Simulation summary

KTlAl2F8 (Cmmm), +2% biaxial strain in the (001) plane; DFT (PBEsol); mean electron mass: 0.77 electron masses
ordered Sn0.125Ge0.125Si0.75 (No. 111); DFT-LDA; energy of formation: 0.08 eV per atom